Computed values

At the HISS level, a Si•(Si₂Ge) dangling bond near the HfO2/SiO2/Si0.5Ge0.5(001) interface with the Si0.5Ge0.5 held to the Si in-plane lattice (0.6 Å into Si0.5Ge0.5 from interface 4, bottom Si0.5Ge0.5 (001) face / SiO2) (remark: one site in one model; shallow levels aren't counted) shows a stable charge with the Fermi level at the VBM of Si0.5Ge0.5 of 0.00 e and a stable charge with the Fermi level at the CBM of Si0.5Ge0.5 of -1 e.
At the HISS level, a Si vacancy near the interface of pseudomorphic Si0.5Ge0.5 on Si(001) (3.5 Å into the Si0.5Ge0.5 from interface 1, at a site bonded to 2 Ge + 2 Si) (remark: one site in one model; shallow levels aren't counted) shows a stable charge with the Fermi level at the VBM of Si0.5Ge0.5 of 0.00 e and a stable charge with the Fermi level at the CBM of Si0.5Ge0.5 of -2 e.
According to TASK, a Ge dangling bond backed by two Si and one Ge near the interface of SiO2 on relaxed Si0.5Ge0.5(001) (distance from interface 1 into the Si0.5Ge0.5: 1.4 Å) (remark: one site in one model; shallow levels aren't counted) has a stable charge with the Fermi level at the VBM of Si0.5Ge0.5 of 0.00 e and a stable charge with the Fermi level at the CBM of Si0.5Ge0.5 of -1 e.